compound  space group  theory  result  observed
Li2Mg2Ge2Te5  P-3m1  r2SCAN+rVV10  volume 25.1 Å³/atom  -
CeRuGa2  Cmcm  PBE  density 8.37 g/cm³; energy above competing phases -11 meV/atom; cohesive energy 4.70 eV/atom; states at Fermi level 0.61 per eV per atom  -
La6Ge2I3Br4  C2/m  r2SCAN+rVV10  energy of formation -1.69 eV/atom  -
Lu5YCu4  Cm  r2SCAN  energy of formation -0.19 eV/atom  -
YCd2In  Fm-3m  r2SCAN  volume 23.6 Å³/atom  -
MgAuIn  F-43m  r2SCAN  width of the clear window above the lowest plasmon 0.00 eV; width of the hyperbolic range of photon energy 0.00 eV; chroma C* 42; lightness L* 92; redness a* -11; yellowness b* 41  -
AgBiSe2 (silver bismuth diselenide)  Fdd2  HSE06  calculated least direct gap 0.89 eV  -
Mg2SiO4  P-3m1  r2SCAN  energy of formation -3.01 eV/atom  Mg2SiO4 (Pnma): formation enthalpy -2174 kJ/mol, or -3.2189 eV/atom (298 K)